Relaxed structures from a DFT study of Mg on Al's site next to a vacancy of N in AlN (P63mc)

They can include metastable forms, forms that only their symmetry keeps from distorting, and reference structures, such as a clean host or a free molecule. Many lattices were held, and may come from another functional. Learned potentials proposed many of the starting structures, and made any amorphous part.

A supercell with the defect (79 Al, 1 Mg and 79 N atoms, charge -1, net moment 1 μB), relaxed in HSE06:
159
Lattice="-12.4285 0 0 6.2142 -5.3817 9.9579 -1.5536 13.4542 0" pbc="T T T"
Al -10.859 4.517 0.002
Al -12.432 7.184 0
Al -6.222 7.181 0.005
Al -4.673 9.866 0.004
Al -6.236 12.526 0.001
Al -9.332 12.556 0.002
Al -9.247 7.262 0.059
Al -7.812 9.757 0.058
N -10.872 -0.898 1.904
N -7.763 -0.894 1.911
N -4.659 -0.898 1.901
N -1.553 -0.901 1.899
N -9.32 1.795 1.899
N -6.212 1.791 1.896
N -3.107 1.79 1.894
N -0.001 1.792 1.896
N -10.877 4.482 1.901
N -7.765 4.481 1.897
N -4.661 4.485 1.895
N -1.556 4.48 1.897
N -6.215 7.175 1.907
N -3.105 7.176 1.895
N 0 7.167 1.906
N -4.656 9.864 1.905
N -1.549 9.863 1.904
N -9.321 7.137 1.966
N -10.856 9.853 2.014
N -7.737 9.882 1.966
Al -10.873 0.893 2.484
Al -7.768 0.895 2.488
Al -4.661 0.894 2.481
Al -1.551 0.893 2.48
Al -9.322 3.589 2.487
Al -6.216 3.583 2.479
Al -3.109 3.586 2.478
Al 0.001 3.585 2.481
Al -10.883 6.271 2.507
Al -7.761 6.268 2.51
Al -4.658 6.283 2.48
Al -1.552 6.28 2.482
Al -9.307 8.96 2.496
Al -6.202 8.97 2.513
Al -3.099 8.971 2.487
Al 0.018 8.97 2.495
Al -10.869 11.643 2.494
Al -7.765 11.669 2.508
Al -4.662 11.658 2.491
Al -1.546 11.656 2.484
N -9.32 -1.783 4.408
N -6.211 -1.782 4.412
N -3.108 -1.791 4.395
N 0.001 -1.794 4.391
N -7.769 0.901 4.389
N -4.66 0.897 4.378
N -1.551 0.896 4.379
N 1.553 0.899 4.389
N -9.326 3.588 4.387
N -6.223 3.582 4.373
N -3.115 3.589 4.375
N -0.001 3.584 4.379
N -7.76 6.272 4.403
N -4.66 6.288 4.374
N -1.558 6.276 4.379
N 1.543 6.273 4.41
N -9.304 8.96 4.418
N -6.204 8.969 4.408
N -3.107 8.972 4.39
N -0.011 8.957 4.409
Al -7.77 -0.892 4.987
Al -4.658 -0.888 4.991
Al -1.552 -0.896 4.977
Al 1.555 -0.896 4.98
Al -9.322 1.795 4.979
Al -6.212 1.792 4.973
Al -3.107 1.794 4.959
Al 0 1.793 4.973
Al -7.77 4.48 4.981
Al -4.677 4.493 4.952
Al -1.556 4.483 4.958
Al 1.548 4.48 4.983
Al -9.321 7.169 4.983
Al -6.212 7.175 4.987
Al -3.106 7.175 4.974
Al -0.012 7.168 4.993
Al -7.763 9.869 4.984
Al -4.656 9.868 4.988
Al -1.553 9.865 4.982
Al 1.557 9.861 4.957
N -4.705 4.508 6.831
N -1.553 4.478 6.847
N -6.212 -3.578 6.888
N -3.104 -3.584 6.888
N -0.002 -3.585 6.883
N 3.102 -3.593 6.875
N -7.769 -0.896 6.887
N -4.654 -0.88 6.894
N -1.553 -0.893 6.877
N 1.551 -0.895 6.882
N -6.21 1.785 6.866
N -3.101 1.796 6.85
N 0.001 1.792 6.872
N 3.107 1.793 6.881
N -7.784 4.484 6.87
N 1.546 4.478 6.88
N -9.328 7.17 6.887
N -6.225 7.185 6.875
N -3.101 7.177 6.867
N -0.016 7.161 6.896
Al -3.143 3.611 7.419
Al -6.209 -1.783 7.472
Al -3.104 -1.788 7.474
Al -0.001 -1.792 7.468
Al 3.106 -1.799 7.462
Al -7.762 0.9 7.473
Al -4.646 0.926 7.485
Al -1.557 0.906 7.464
Al 1.552 0.9 7.47
Al -6.231 3.582 7.473
Al -0.012 3.587 7.465
Al 3.102 3.589 7.475
Al -7.768 6.275 7.47
Al -4.665 6.294 7.476
Al -1.574 6.252 7.486
Al 1.547 6.273 7.471
Al -6.216 8.972 7.475
Al -3.105 8.964 7.474
Al -0.004 8.961 7.464
Al 3.106 8.97 7.46
N -6.309 3.527 9.327
N -4.657 6.39 9.331
N -4.67 -4.466 9.373
N -1.541 -4.473 9.372
N 1.545 -4.504 9.369
N 4.66 -4.482 9.366
N -6.204 -1.774 9.373
N -3.105 -1.787 9.372
N 0.002 -1.791 9.369
N 3.103 -1.804 9.366
N -1.547 0.897 9.36
N 1.551 0.899 9.371
N 4.656 0.88 9.371
N -4.615 0.953 9.389
N -0.004 3.583 9.36
N 3.085 3.59 9.372
N -1.582 6.212 9.391
N -7.771 6.279 9.371
N 1.546 6.276 9.373
Mg -4.597 4.447 9.903
Al -6.214 -3.577 9.953
Al -3.106 -3.588 9.954
Al 0.003 -3.587 9.955
Al 3.101 -3.6 9.95
Al -1.554 -0.892 9.956
Al 1.554 -0.895 9.952
Al 4.657 -0.902 9.954
Al 3.11 1.797 9.952
Al 4.664 4.474 9.953
Al -6.204 7.179 9.952
Al 3.107 7.172 9.954
